Computed values

MoOCl₃* → MoOCl₂* + Cl* on Mo(110) precovered with 8.0 Cl/nm² (1.12 nm² cell) was studied in optB88-vdW//rev-vdW-DF2 (remark: the same calculation in rev-vdW-DF2 missed its lab check on clean surfaces' barriers; the barrier may be too high, as the path starts above the reactants' lowest state), where its E_TS relative to the gas-phase reactant equals 0.05 eV and its change in apparent activation energy relative to the clean surface, both measured from the gas phase equals 5.15 eV.

Within optB88-vdW//rev-vdW-DF2, the reaction Ru(C6H6)(chd)* → Ru(C6H6)* + chd* on Ru(10-15) precovered with 11.8 H per nm² (1.69 nm² cell, chd: 1,3-cyclohexadiene) (remark: the same calculation in rev-vdW-DF2 missed its lab check on clean surfaces' barriers; DFT didn't follow the whole path) is found to have an E_TS relative to the gas-phase reactant of -2.06 eV and a change in apparent activation energy relative to the clean surface, both measured from the gas phase of 1.51 eV.

the reaction Rh(acac)(CO)2* → Rh(CH3C(O)CHC(CH2)O)(CO)2* + H* on Rh(211) precovered with 1.7 acac per nm² (1.78 nm² cell, acac: acetylacetonate) was studied in RPBE//rev-vdW-DF2 (remark: any barrier to entering the layer is left out), where its E_TS relative to the gas-phase reactant equals 1.32 eV.

Within rev-vdW-DF2, the reaction chd* → cyclo[CH2CHCHCHCHCH]* + H* on Ir(111) precovered with 2.9 CH2CHCH2 per nm² (1.03 nm² cell, chd: 1,3-cyclohexadiene) (remark: this method missed its lab check on clean surfaces' barriers; the layer rearranges into a higher form than its reference, and a lower one may exist; any barrier to entering the layer is left out) is found to have an E_TS relative to the gas-phase reactant of -1.24 eV.